DFT results

| crystal | space group | functional | result |
|---|---|---|---|
| RaPb2P2 | #166 | r2SCAN | ΔEf -0.56 eV per atom |
| KZn4Sb3O12 | #146 | r2SCAN | maximum electromechanical coupling coefficient k_t² 1.2 %; maximum longitudinal piezoelectric coefficient d33 4.5 pC/N; maximum longitudinal piezoelectric stress coefficient 0.44 C m⁻²; largest thin-film transverse piezoelectric coefficient e31,f 0.64 C m⁻²; highest longitudinal piezoelectric g constant 54.7 mV m/N; largest ratio of the squared effective piezoelectric coefficient e31,f to the absolute permittivity 5.2 GPa |